Computed values

| Formula | Space group | System | Method | Remark | Result |
|---|---|---|---|---|---|
| CaGa2Ni2 | - | (100)-oriented film, ca. 8 Å thick, outermost calcium exchanged for lithium | PBEsol | - | density of states within about 0.2 eV of the Fermi energy 0.544 states/eV per atom |
| trigonal C3Si2Ta | P3m1 | - | LDA | - | density of states within about 0.2 eV of the Fermi energy 0.477 states/eV per atom |
| Si4Sr5 | - | (010)-oriented film, ca. 7 Å thick, outermost strontium exchanged for calcium | PBEsol | - | density of states within about 0.2 eV of the Fermi energy 0.673 states/eV per atom |
| orthorhombic Pd3Se2 | Cmcm | - | PBEsol | - | density of states within about 0.2 eV of the Fermi energy 0.604 states/eV per atom; G_VRH 34.40 GPa; modulus of elasticity (Hill average) 95.52 GPa; isotropic Poisson ratio (VRH) 0.388; polycrystalline P-wave velocity 4.454 km/s; transverse wave speed c_T in a polycrystalline solid 1.903 km/s |
| tetragonal HfNTa2 | P4/nmm | - | r2SCAN | - | density of states within about 0.2 eV of the Fermi energy 0.613 states/eV per atom |
| cubic AgAuSb (110) surface | F-43m | 4.5 Å thick | PBEsol | - | density of states within about 0.2 eV of the Fermi energy 0.494 states/eV per atom |
| YPdZn | P-62m | (10-10) surface, 6.2 Å film | WC | doubtful | density of states within about 0.2 eV of the Fermi energy 0.637 states/eV per atom |
| orthorhombic BiInMg2 | Pmmn | - | LDA | doubtful | density of states within about 0.2 eV of the Fermi energy 0.421 states/eV per atom |
| CoPt2Pd2 | I4/mmm | - | AM05 | - | density of states within about 0.2 eV of the Fermi energy 1.180 states/eV per atom; spin polarization around the Fermi energy -23.33 %; largest local magnetic moment (spin contribution) 1.988 μ_B |
| Ru3Ir | Pmmn | (100) surface, 4.3 Å film | r2SCAN | - | density of states within about 0.2 eV of the Fermi energy 1.430 states/eV per atom |
| tetragonal CuHfZr2 | P4/mmm | - | r2SCAN+D3(BJ)-ATM+SOC | - | density of states within about 0.2 eV of the Fermi energy 0.738 states/eV per atom; mean Fermi speed 2.772 10⁵ m/s |
| monoclinic Au3Cu7 (100) surface | C2/m | 6.6 Å thick | PBEsol | - | density of states within about 0.2 eV of the Fermi energy 0.332 states/eV per atom |
| orthorhombic CO2Ti6 (001) surface | Pnnm | 13.3 Å thick | HISS | - | density of states within about 0.2 eV of the Fermi energy 0.393 states/eV per atom |
| hexagonal CeInPt | P-62m | - | r2SCAN | - | density of states within about 0.2 eV of the Fermi energy 1.726 states/eV per atom |
| ε-dititanium nitride | - | - | r2SCAN | - | density of states within about 0.2 eV of the Fermi energy 0.454 states/eV per atom |
| CaAuAgIn | F-43m | (110) surface, 7.3 Å film | r2SCAN | doubtful | density of states within about 0.2 eV of the Fermi energy 0.331 states/eV per atom |